Calculated properties

With OFR2, we obtain for monoclinic Sc2VC2 (#15) (remark: doubtful: it includes the strain energy of another functional's geometry) a ΔEf of -0.68 eV per atom.
Calculations on Cs2TcBr6 (Fm-3m) with DFT-LDA yield a density of states within about 0.2 eV of the Fermi energy of 1.470 states/eV per atom.
Calculations on the (10-10) face of hexagonal MoCo5 (#189) (7.5 Å thick film) with r2SCAN meta-GGA yield a WF of 4.54 eV.
Calculations on a neutral Si monovacancy (site 2 of 15) in trigonal SnSi15 (#156) (calculated in a cell of 64 atoms) with GFN1-xTB (tight binding) yield a density of states within about 0.4 eV of the Fermi energy of 0.148 states/eV per atom.
Calculations on B incorporated on the N sublattice in hexagonal Ti4SnSiN2 (#187) (1-in-8 replacement) with r2SCAN-L yield a density of states within about 0.4 eV of the Fermi energy of 0.556 states/eV per atom.
Calculations on Y substituting for Ta in wolframite InTaO4 (P2/c) (1 in 4) with HSE06 hybrid DFT (remark: doubtful: two programs disagree under PBEsol) yield a substitutional energy of 4.71 eV.
With HSE06 hybrid DFT, we obtain for Cl incorporated on the F sublattice in rhombohedral SrCaNF (#160) (1-in-13 replacement) a calculated largest energy gap near the Fermi level of 2.862 eV and a calculated energy of the lowest unoccupied state relative to the highest occupied state of 2.862 eV.
With rev-vdW-DF2, we obtain for Sn incorporated on the Ga sublattice in rhombohedral Zr3Ru4Ga (#166) (1-in-4 replacement) a density of states within about 0.4 eV of the Fermi energy of 0.371 states/eV per atom.